Computed values

Compound	Symmetry	Method	Result
ThNi2Si2	I4/mmm	DFT (r2SCAN)	quadrupole coupling size (Ni) 0.615 MHz; highest NQR line (Ni) 0.308 MHz; field gradient Vzz (Si) 2.60 ×10²¹ V/m²; field gradient's asymmetry (Si) 0.00
BaAu6Al	R-3m	DFT (r2SCAN)	states at the Fermi level per eV per atom of its element (Ba 5d) 0.24; states at the Fermi level per eV per atom of its element (Au 5d) 0.044; states at the Fermi level per eV per atom of its element (Al 3p) 0.30
Bi3SBr7	P3m1	r2SCAN shifted to the HSE06 gap + spin-orbit coupling	theoretical onset above band gap 0.14 eV; onset of direct absorption at 10 per μm 2.59 eV; direct absorption at 589 nm 0.00 per μm; efficiency of an ideal solar cell 0.5 μm thick by direct absorption 14.3 %
CoPO4 (cobalt(III) phosphate)	P21	r2SCAN+U shifted to the HSE06 gap	refractive index at long wavelengths 1.76; electronic permittivity 3.10; refractive index at 589 nm 1.87; birefringence at long wavelengths 0.060; birefringence at 589 nm 0.091; Abbe number 7.0
Cu6AuSn	P-6m2	DFT (r2SCAN)	mean Bader charge (Cu) 0.06 e; mean Bader charge (Au) -0.59 e; mean Bader charge (Sn) 0.25 e
TlSbSeS	P-1	r2SCAN+rVV10	hole mass (at 20° from b) 0.33 m_e; hole mass (at 21° from [11−1]) 0.60 m_e; hole mass (at 5° from [101]) 1.0 m_e
Hf2NiRhCu2Al2	P-4m2	DFT (r2SCAN)	mean Bader basin volume (Hf) 13.1 Å³; mean Bader basin volume (Ni) 18.0 Å³; mean Bader basin volume (Rh) 23.0 Å³; mean Bader basin volume (Cu) 15.7 Å³; mean Bader basin volume (Al) 9.4 Å³
Sc3Br7Cl	Cm	r2SCAN+rVV10	mean Bader basin volume (Sc) 10.7 Å³; mean Bader basin volume (Br) 35.4 Å³; mean Bader basin volume (Cl) 29.6 Å³
pyrite-type copper ditelluride	-	DFT (r2SCAN)	electrons per atom (filled shells, Cu 3d) 9.7; band centre from the Fermi level (filled shells, Cu 3d) -2.88 eV; electrons per atom (filled shells, Te 5s) 1.9; band centre from the Fermi level (filled shells, Te 5s) -11.59 eV; electrons per atom (filled shells, Te 5p) 4.3; band centre from the Fermi level (filled shells, Te 5p) -3.33 eV
Cs3Tl3VBr8	R-3m	r2SCAN+U+rVV10	electron mass (in the ab plane) 0.52 m_e; electron mass (along c) 0.91 m_e
Ti2InSn	P4/mmm	DFT (r2SCAN)	nearest neighbours (Ti–In) 3.01 Å; nearest neighbours (Ti–Sn) 3.01 Å
TaFeIrZn	F-43m	DFT (r2SCAN)	electrons per atom (filled shells, Ta 5d) 4.2; band centre from the Fermi level (filled shells, Ta 5d) -3.08 eV; electrons per atom (filled shells, Fe 3d) 6.9; band centre from the Fermi level (filled shells, Fe 3d) -2.16 eV; electrons per atom (filled shells, Ir 5d) 8.1; band centre from the Fermi level (filled shells, Ir 5d) -3.51 eV
Li2Tl2ThS4	C2/m	r2SCAN shifted to the HSE06 gap	onset of direct absorption at 1 per μm 3.04 eV; theoretical onset above band gap 0.42 eV; onset of direct absorption at 10 per μm 3.58 eV; direct absorption at 589 nm 0.00 per μm; efficiency of an ideal solar cell 0.5 μm thick by direct absorption 4.3 %
LaRu2SnP	P4/nmm	DFT (r2SCAN)	mean Bader charge (La) 1.54 e; mean Bader charge (Ru) -0.56 e; mean Bader charge (Sn) 0.13 e; mean Bader charge (P) -0.54 e
ZrMn3B2	P6/mmm	DFT (r2SCAN)	nearest neighbours (Mn–B) 2.13 Å; nearest neighbours (Zr–B) 2.90 Å
Mg3CuAu12	P4/mmm	DFT (r2SCAN)	field gradient Vzz (Cu) 0.23 ×10²¹ V/m²; field gradient's asymmetry (Cu) 0.00; quadrupole coupling size (Cu) 1.23 MHz; highest NQR line (Cu) 0.616 MHz
Rh2Al5	P63/mmc	DFT (r2SCAN)	elastic constant (C11) 245 GPa; elastic constant (C12) 92.9 GPa; elastic constant (C13) 78.8 GPa; elastic constant (C33) 287 GPa; elastic constant (C44) 88.1 GPa
NaNpP2O7	C2	r2SCAN+U	electrons per atom (filled shells, Np 6d) 1.1; band centre from the valence band top (filled shells, Np 6d) -6.24 eV; electrons per atom (filled shells, Np 5f) 4.2; band centre from the valence band top (filled shells, Np 5f) -0.19 eV; electrons per atom (filled shells, P 3p) 0.9; band centre from the valence band top (filled shells, P 3p) -7.51 eV
Mg2ZrFeRh4	P4/mmm	DFT (r2SCAN)	log moment slope with log volume 0.44; hydrostatic bulk modulus 166 GPa
LaAg2ZnF8	P-1	DFT (r2SCAN)	mean Bader charge (Ag) 1.05 e; mean Bader charge (La) 2.38 e; mean Bader charge (Zn) 1.53 e; mean Bader charge (F) -0.75 e
SrLaTcN4	P21/m	DFT (r2SCAN)	hole mass (at 11° from [10−1]) 6.3 m_e; hole mass (along b) 6.6 m_e; hole mass (at 20° from [101]) 8.5 m_e
La5GaSe8	I-4	r2SCAN+rVV10	distance to the next valence band 0.76 eV
TlPO4 (thallium(III) phosphate)	Cmcm	DFT (r2SCAN)	gap slope with pressure 39.2 meV/GPa; theoretical gap slope with log volume -2.73 eV; theoretical least direct gap slope with log volume -3.71 eV; hydrostatic bulk modulus 69.7 GPa
CsRbCdCl4	I4mm	DFT (r2SCAN)	r2SCAN gap without the coupling 3.86 eV